[DFT-HSE06] MoRu2Ti3 (110) [P4/mmm], 8.7 Å film: density of states within about 0.2 eV of the Fermi level = 0.607 states/eV per atom
[DFT-r2SCAN] BaCo2N2 [I4/mcm], (101) surface, 10.0 Å film: density of states within about 0.2 eV of the Fermi level = 0.441 states/eV per atom
[vdW-DF3-opt2] AlCu4Y5 (110) [P4/mmm], 9.7 Å film: density of states within about 0.2 eV of the Fermi level = 0.861 states/eV per atom
[DFT-r2SCAN] Ca3Zn (010) [Pnma], 9.9 Å film: density of states within about 0.2 eV of the Fermi level = 1.024 states/eV per atom
[DFT-r2SCAN] AgPdSn4 [P4/mmm]: density of states within about 0.2 eV of the Fermi level = 0.371 states/eV per atom
[DFT-HSE06] CHf2N2Nb (110) [I4mm], 9.0 Å film: density of states within about 0.2 eV of the Fermi level = 0.243 states/eV per atom
[DFT-r2SCAN] CrP2, slab model of the (100) surface, about 7 Å thick, with W for the outermost Cr: density of states within about 0.2 eV of the Fermi level = 0.498 states/eV per atom
[DFT-r2SCAN] Pt3Ti2Zn2 (0001) [R-3m], 6.6 Å film: density of states within about 0.2 eV of the Fermi level = 0.576 states/eV per atom
[DFT (LDA)] Ba9In4 (101) [I4/m], 10.8 Å film: density of states within about 0.2 eV of the Fermi level = 0.920 states/eV per atom
[DFT-PBEsol] Mg2YAs2, (11-20) film, about 11 Å thick (on the ordered crystal's own axes), with In for the outermost Mg: density of states within about 0.2 eV of the Fermi level = 0.307 states/eV per atom
[r2SCAN+SOC] ScZnIn [P-62m], (10-10) surface, 6.6 Å film: density of states within about 0.2 eV of the Fermi level = 0.855 states/eV per atom
[DFT-PBEsol] GeLa (100) [Cmcm], 6.8 Å film: density of states within about 0.2 eV of the Fermi level = 0.937 states/eV per atom